Computed values

We ran r2SCAN on AuB₃ (space group P6̄m2, no. 187) (using the IrB₃ cell parameters) and found that its average nearest-neighbor distance is 1.789 Å and its average of the 8 shortest interatomic distances from the Au site is 2.294 Å.

We ran r2SCAN on FeNiP (space group P-62m) (+1.8% shear strain between [11-20] and [0001]) and found that its average nearest-neighbor distance is 2.256 Å, its smallest first-neighbour distance of nickel is 2.193 Å and its largest Ni–ligand distance in the first coordination shell is 2.285 Å.

We ran r2SCAN on Ti₂PdNi₃Al₂ (space group P4̄m2, no. 115) (sheared by +3% between the [001] and [100] axes) and found that its average nearest-neighbor distance is 2.507 Å, its smallest first-neighbour distance of palladium is 2.552 Å and its largest Pd–ligand distance in the first coordination shell is 2.641 Å.

When lanthanum polonide (LaPo) (space group Fm3̄m, no. 225) is calculated with PBEsol, the average nearest-neighbor distance is 3.271 Å and the average distance between La and its 6 nearest neighbours is 3.271 Å.

We ran r2SCAN on Si (space group Ia-3) (+5.4% shear strain between [001] and [110]) and found that its average nearest-neighbor distance is 2.318 Å, its smallest first-neighbour distance of silicon is 2.312 Å and its largest Si–ligand distance in the first coordination shell is 2.416 Å.

When MoAu (space group Pmmn, no. 59) (using the TaAu cell parameters) is calculated with r2SCAN, the average nearest-neighbor distance is 2.785 Å and the average of the 12 shortest interatomic distances from the Mo site is 2.907 Å.

We ran PBEsol on Sm₆IrO₁₂ (space group R3̄, no. 148) (using the La₆IrO₁₂ cell parameters) and found that its average nearest-neighbor distance is 2.174 Å and its average of the 7 shortest interatomic distances from the Sm site is 2.471 Å.

We ran r2SCAN on Al₄N₃P (space group P3m1, no. 156) (using the Ga₄N₃P cell parameters) and found that its average nearest-neighbor distance is 1.981 Å and its average distance from the Al site to its first coordination shell is 1.988 Å.

We ran r2SCAN on MnPt3 (space group Pm-3m) (on the lattice of MnFe3) and found that its average nearest-neighbor distance is 2.625 Å and its average of the 12 shortest interatomic distances from the Pt site is 2.625 Å.

We ran r2SCAN+D3(BJ) on TiVI₆ (space group P3̄1m, no. 162) (using the ZrVI₆ cell parameters) and found that its average nearest-neighbor distance is 2.774 Å and its average of the 6 shortest interatomic distances from the Ti site is 2.770 Å.

We ran r2SCAN on CuAl₂Se₃Br (space group Cm, no. 8) (using the CuAl₂Se₃I cell parameters) and found that its average nearest-neighbor distance is 2.380 Å and its average of the 2 shortest interatomic distances from the Br site is 2.462 Å.

We ran r2SCAN on Cd₃Zn₅S₈ (space group P3m1, no. 156) (using the Mg₃Zn₅S₈ cell parameters) and found that its average nearest-neighbor distance is 2.341 Å and its average of the 4 shortest interatomic distances from the Cd site is 2.466 Å.

We ran r2SCAN on CdZnHg₂STe₃ (space group Amm2, no. 38) ((001) biaxial strain, ε∥ = -2.4%, ε⊥ = 0) and found that its average nearest-neighbor distance is 2.572 Å, its smallest first-neighbour distance of tellurium is 2.577 Å and its largest Te–ligand distance in the first coordination shell is 2.804 Å.

When SrCu2GaSn (space group Imm2) (on the lattice of SrAg2GaSn) is calculated with PBEsol, the average nearest-neighbor distance is 2.799 Å and the average distance from the Cu site to its first coordination shell is 2.838 Å.

When Na2PbI4 (space group Cmmm) (+2.4% biaxial strain in the (001) plane, other dimensions held) is calculated with r2SCAN, the average nearest-neighbor distance is 3.263 Å, the smallest first-neighbour distance of sodium is 3.281 Å and the largest Na–ligand distance in the first coordination shell is 3.337 Å.

When Pb₄SnS₃Se₂ (space group Imm2, no. 44) ((100) biaxial strain, ε∥ = -3%, ε⊥ = 0) is calculated with r2SCAN, the average nearest-neighbor distance is 2.916 Å, the smallest first-neighbour distance of selenium is 2.928 Å and the largest Se–ligand distance in the first coordination shell is 3.038 Å.

We ran PBEsol on BaAg₂Sn₂ (space group I4/mmm, no. 139) ((100) biaxial strain, ε∥ = +1.5%, ε⊥ = 0) and found that its average nearest-neighbor distance is 2.974 Å, its smallest first-neighbour distance of tin is 2.791 Å and its largest Sn–ligand distance in the first coordination shell is 2.916 Å.

When V₃Mo₂ (space group I4/mmm, no. 139) (using the Ti₃Mo₂ cell parameters) is calculated with r2SCAN, the average nearest-neighbor distance is 2.734 Å and the average of the 14 shortest interatomic distances from the V site is 2.946 Å.

We ran r2SCAN on InBP₂ (space group Pmc2₁, no. 26) (using the GaBP₂ cell parameters) and found that its average nearest-neighbor distance is 2.053 Å and its average of the 4 shortest interatomic distances from the In site is 2.406 Å.

We ran r2SCAN on Na₃TeF (space group Pm3̄m, no. 221) (uniaxial strain ∥ [111]: +3.6%, transverse dimensions constant) and found that its average nearest-neighbor distance is 2.550 Å, its smallest first-neighbour distance of fluorine is 2.362 Å and its largest F–ligand distance in the first coordination shell is 2.362 Å.

When NbWV₂Si₄ (space group Pmm2, no. 25) (using the NbWTi₂Si₄ cell parameters) is calculated with r2SCAN, the average nearest-neighbor distance is 2.588 Å and the average of the 12 shortest interatomic distances from the V site is 2.763 Å.

We ran r2SCAN on CaRu₂P₂ (space group I4/mmm, no. 139) (using the YbRu₂P₂ cell parameters) and found that its average nearest-neighbor distance is 2.476 Å and its average of the 16 shortest interatomic distances from the Ca site is 3.122 Å.

When BaBeSbH (space group P3m1, no. 156) (using the SrBeSbH cell parameters) is calculated with r2SCAN, the average nearest-neighbor distance is 1.973 Å and the average of the 3 shortest interatomic distances from the Ba site is 2.525 Å.

We ran r2SCAN on AlB₄N₃P₂ (space group R3m, no. 160) ((0001) biaxial strain, ε∥ = -3%, ε⊥ = 0) and found that its average nearest-neighbor distance is 1.692 Å, its smallest first-neighbour distance of boron is 1.537 Å and its largest B–ligand distance in the first coordination shell is 1.945 Å.